dimanganese antimonide (100) surface [No. 129], d_slab = 9.7 Å | DFT-r2SCAN (remark: not the ground state; doubtful: it includes the strain energy of another functional's geometry) | surface energy: 1.35 J/m2
NiCoFe2 (110) surface [No. 123], d_slab = 4.1 Å | DFT-PBEsol | surface energy: 2.25 J/m2
CuNb (11-20) surface [No. 194], d_slab = 8.0 Å | MACE-MPA-0 (machine-learned potential) | surface energy: 0.65 J/m2
FeSbAs (100) surface [No. 31], d_slab = 7.5 Å | DFT (LDA) (remark: doubtful: it includes the strain energy of another functional's geometry) | surface energy: 1.49 J/m2
indium sulfide (11-20) surface [No. 148], d_slab = 12.9 Å | DFT-r2SCAN (remark: doubtful: it includes the strain energy of another functional's geometry) | surface energy: 0.41 J/m2
NiCoSi4 (100) surface [No. 12], d_slab = 12.4 Å | DFT-PBE | surface energy: 1.31 J/m2
B2 nickel monoaluminide (110) surface [No. 221], d_slab = 8.1 Å | DFT-PBE (remark: doubtful: it includes the strain energy of another functional's geometry) | surface energy: 1.54 J/m2
AlInPSb (11-20) surface [No. 160], d_slab = 4.2 Å | DFT-PBEsol | surface energy: 0.39 J/m2
zinc-blende aluminum nitride (110) surface, d_slab = 6.2 Å | DFT-PBE (remark: doubtful: it includes the strain energy of another functional's geometry) | surface energy: 2.27 J/m2
t-zirconia (100) surface, d_slab = 5.4 Å | RPBE (remark: doubtful: it includes the strain energy of another functional's geometry) | surface energy: 1.44 J/m2; vs expt.: ZrO2 (tetragonal, P42/nmc): mean surface energy = 0.9 J/m² (powder, nanostructure, surface enthalpy, nanocrystalline, area from XRD crystallite size, oxide melt solution calorimetry)
Zn2SrAs2 (11-20) surface [No. 164], d_slab = 8.5 Å | optB88-vdW (remark: doubtful: it includes the strain energy of another functional's geometry) | surface energy: 0.76 J/m2
layered TiLiO2 (11-20) surface, d_slab = 8.6 Å | DFT (LDA) (remark: doubtful: it includes the strain energy of another functional's geometry) | surface energy: 2.08 J/m2
C11b Al2Fe (110) surface, d_slab = 10.5 Å | DFT-PBE (remark: doubtful: it includes the strain energy of another functional's geometry) | surface energy: 1.87 J/m2
dicopper tin trisulfide (010) surface [No. 9], d_slab = 5.8 Å | PW91 (remark: doubtful: it includes the strain energy of another functional's geometry) | surface energy: 0.47 J/m2
galena (lead sulfide), (001) face, d_slab = 14.9 Å | PET-MAD-S 1.6 (machine-learned potential) | surface energy: 0.26 J/m2
NiCu3 (111) surface [No. 221], d_slab = 6.1 Å | DFT-PBE (remark: doubtful: it includes the strain energy of another functional's geometry) | surface energy: 1.81 J/m2